Simulation summary

When Cs2SeN2 (space group R-3m) is calculated with hybrid DFT (HSE06), the volume is 32 Å^3/atom.
When GaAgCl3Br (space group P1) (under uniaxial strain of +1% in the [100] direction) is calculated with DFT-PBEsol, the lowest optical phonon frequency at Γ (imaginary shown as negative) is 25.93 cm⁻¹.